| crystal | space group | functional | result |
|---|---|---|---|
| KBa₂TeO₆ | P2₁/c, monoclinic | r2SCAN | electronic density of states N(E_F) with SO coupling 0.30 per eV per atom |
| Li4MnNp3Se8 | R-3m | r2SCAN | electronic density of states N(E_F) with SO coupling 0.17 per eV per atom |
| PtSi | P6₃/mmc, hexagonal | r2SCAN | electronic density of states N(E_F) with SO coupling 0.31 per eV per atom; E_coh (SOC) 5.47 eV per atom |
| HoAgPb | P63mc | r2SCAN | electronic density of states N(E_F) with SO coupling 0.12 per eV per atom |